Q: What does DFT-PBE give for Fe3NiP4 in Cm?
A: The average distance from the P site to its first coordination shell is 2.388 Å.

Q: What does DFT-PBEsol give for orthorhombic ordered Ge0.875Sn0.125 in Pmn21, No. 31?
A: The bulk modulus B is 63 GPa.

Task: estimate the PET-OMat-S (machine-learned potential) result for cubic Ag4Pt in Im-3m, No. 229.
Answer: V/N 22.9 Å³ per atom

Q: What does GFN1-xTB (tight binding) give for a nanosheet of W3NbS8 (uniaxially strained by -1.2% along a shortest lattice vector)?
A: The near-Fermi-level density of states (DOS, window half-width ≈ 0.2 eV) is 0.511 states/eV per atom, the E_strain is 1.380 meV per atom and the 2D uniaxial stress σ (positive in tension) is -1.173 N/m.